Calculated properties

Calculations on an O atom (neighbours Ga at 1.81 Å (which has 3 O), Ga at 1.83 Å (3 O), Zn at 2.04 Å (4 O); 2.63 Å from the defect) at an O vacancy holding one H (charge 0; as H on metal; the missing O was bonded to 1 Ga and 3 Zn; nearest metals Ga at 1.8 Å, Zn at 1.9 Å, Zn at 2.2 Å, Zn at 2.7 Å and Zn at 3.3 Å) in amorphous oxide with a metal composition of In:Ga:Zn = 1:3:6 with HSE06 on r2SCAN geometries (remark: not checked against measurements; a learned potential made the glass; this form is never the stable one in HSE06) yield a ¹⁷O a_iso of -39.1 MHz, a principal value of A(¹⁷O) with the smallest magnitude of -27.4 MHz, an intermediate-magnitude ¹⁷O A-tensor principal component of -28.1 MHz and a principal ¹⁷O hyperfine coupling constant of largest magnitude of -61.8 MHz.
Calculations on a C atom (bonded to 2 O, and to N of the surface) of intact adsorbed CO2 on clean TiN(100) slab (coverage 0.86 per nm²) with r2SCAN on r2SCAN+rVV10 geometries yield a Q_Bader of C (ground state) of 1.99 e, a final-state partial charge on C from Bader analysis, including the charge of the core hole of 0.55 e and a Bader electron gain ΔN of the adsorbate in response to core ionization (overestimates the transferred charge) of 1.36.
Calculations on a free pair of neutral chromium and lutetium atoms (lowest electronic state found, classical scattering by the repulsive part of the potential, by centre-of-mass energy) with scalar-relativistic PBE0 (remark: not checked against measurements) yield a σ_m at 100 eV of 3.87 Å², a σ_m at 300 eV of 2.52 Å², a σ_m at 1000 eV of 1.46 Å² and a σ_m at 3000 eV of 0.798 Å².
Calculations on gaseous Al(MeCp)Me2 (name: dimethyl(methylcyclopentadienyl)aluminium) with r2SCAN-D4//ωB97X-D3(BJ) (remark: not checked against measurements; the ion is at best metastable) yield an adiabatic electron affinity (AEA) for forming the rearranged anion of 0.13 eV and a vertical detachment energy (VDE) of the structurally rearranged anion of 1.19 eV.